DFT results

Formula & Symmetry & Theory & Cohesion energy calculated with SO coupling [eV/atom] \\
\hline
HfZrO$_4$ & P2$_1$, No. 4 & r²SCAN & 7.58 \\
HfTiO$_4$ & P2/c, No. 13 & r²SCAN & 7.22 \\
weberite-type La$_3$TaO$_7$ & - & r²SCAN & 7.19 \\
Ta2S3 & P6322 & r²SCAN & 5.97 \\
Ca$_2$Hf$_7$O$_{16}$ & R$\bar{3}$, No. 148 & r²SCAN & 7.41 \\